Simulation summary

At the TASK level, interstitial O near the interface of a-SiO₂ on a-InGaZnO₄ (interface model 2) (defect bonded to 2 In and 1 Zn at q = +2 and to 2 In and 1 Zn at q = -2, located in amorphous InGaZnO₄ 4.0 Å from interface 2) (remark: one site in one model; a metastable level in HSE06; the defect moves or rebonds away from this site; not converged with the cell's size; its depth differs with its charge; the same calculation in HSE06 missed its lab check) shows an ε(0/-1) − E_VBM, a-InGaZnO₄ of 1.29 eV.